Calculated properties

We ran Boltzmann equation in r²SCAN+rVV10 on Al1 Sc1 Se3 (space group R3m) (temperature: 300) and found that its mean lattice thermal conductivity in r2SCAN with dispersion forces at 300 K is 12.2 W/(m K), its lattice thermal conductivity in its worst direction at 300 K by the Boltzmann equation in r2SCAN is 2.38 W/(m K), its ratio of the best direction's lattice thermal conductivity to the worst's at 300 K by the Boltzmann equation in r2SCAN is 7.19, its mean width of the phonons, as a share of their frequency, at 300 K by the Boltzmann equation in r2SCAN is 0.80 % and its share of the lattice thermal conductivity that is tunnelling between modes at 300 K by the Boltzmann equation in r2SCAN is 0.00 %.
We ran Boltzmann equation in r²SCAN+rVV10 on Cu1 O3 Pd2 (space group Cccm) (temperature: 300) (remark: without scattering by spins) and found that its mean lattice thermal conductivity in r2SCAN with dispersion forces at 300 K is 58.5 W/(m K), its lattice thermal conductivity in its worst direction at 300 K by the Boltzmann equation in r2SCAN is 48.65 W/(m K) and its ratio of the best direction's lattice thermal conductivity to the worst's at 300 K by the Boltzmann equation in r2SCAN is 1.36.